Computed values

r2SCAN+rVV10 gives 2H-tin disulfide (space group P-3m1) a cell volume per atom of 23.0 Å3/atom.
r2SCAN gives KF₃ (space group R-3m) a formation energy from the elements of -1.59 eV atom⁻¹.
r2SCAN predicts that ordered Mg₀.₂₅Cd₀.₇₅Se₀.₂₅Te₀.₇₅ (space group Pmm2) (+2% strain applied along the [010] axis) has a maximum first-shell bond length around cadmium of 2.835 Å and a mean strain normal to the load axis of -0.728 %.
r2SCAN predicts that MgTiIrGa (space group F-43m) (on the lattice of MgTiIrAl) has an average nearest-neighbor distance ⟨dNN⟩ of 2.691 Å and a mean Ga-site bond distance (CN = 8) of 2.691 Å.
HSE06 predicts that Ni₃Ga₂Zn (space group P-3m1) has a B0 of 164 GPa.
r2SCAN gives ordered SrTe₀.₆S₀.₂Se₀.₂ (space group Cm) a cell volume per atom of 34.2 Å3/atom.
r2SCAN predicts that hafnium monosilicide (HfSi) (space group Cmcm) has a N(E) within ~0.2 eV of EF of 0.245 states/eV per atom, a mean Fermi speed of 5.536 10⁵ m/s, an arithmetic mean of the Voigt and Reuss shear moduli of 100.2 GPa, a Young's modulus E in the Hill approximation of 249.6 GPa, a Poisson's ratio from the Hill-averaged bulk and shear moduli of 0.245 and a longitudinal sound velocity vl (polycrystalline) of 5.396 km s⁻¹.
HISS gives TiMg (space group P4/nmm) a minimum optical phonon frequency ω_min at the Γ point (imaginary modes negative) of 133.3 cm-1.
r2SCAN gives Hf2LiIn (space group P4/mmm) a N(E) within ~0.2 eV of EF of 0.432 states/eV per atom, a mean Fermi speed of 3.558 10⁵ m/s, a directionally averaged bare plasma frequency of 3.010 eV, an ab-plane unscreened plasma frequency of 3.041 eV, a Drude plasma energy ħω_p along the c axis of 2.949 eV and an orientationally averaged ρλ figure of merit of 23.65 10⁻¹⁶ Ω m².
LDA predicts that CaNi₃Al₂ (space group P6/mmm) (pressurized to 2 GPa) (remark: doubtful) has a N(E) within ~0.2 eV of EF of 0.379 states/eV per atom.
r2SCAN gives AgCoPd₂As₂ (space group P-4m2) a calculated density of 9.328 g/cc, an average nearest-neighbor distance ⟨dNN⟩ of 2.510 Å, a lattice constant a of 3.838 Å, a lattice parameter c of 6.398 Å and a mean Ag-site bond distance (CN = 12) of 2.738 Å.
DD-RSH-CAM gives KAgF₆ (space group R-3m) (pressurized to 4.5 GPa) a calculated direct band gap of 5.917 eV.